First-principles data

ScMgIn (P6$_{3}$/mmc) was studied in DFT (r2SCAN), where its states at the Fermi level equals 0.67 per eV per atom. Within DFT (r2SCAN), La$_{3}$ScSi$_{2}$ (Immm) is found to have a reflectance (450 nm) of 46 %, a reflectance (550 nm) of 48 %, a reflectance (633 nm) of 52 % and a reflectance (650 nm) of 52 %. Within DFT (r2SCAN), NiPd$_{3}$ (I4/mmm) is found to have a states at the Fermi level per eV per atom of its element (Ni 3d) of 1.51 and a states at the Fermi level per eV per atom of its element (Pd 4d) of 0.82. Within r2SCAN+rVV10, C10H12CuN4O4 (P21/c) is found to have a bulk over shear modulus of 1.97, a longitudinal sound speed of 4.06 km/s, a transverse sound speed of 2.23 km/s, a mean sound speed of 2.49 km/s, a Debye temperature of 352 K and a minimum lattice thermal conductivity of 1.1 W/(m K).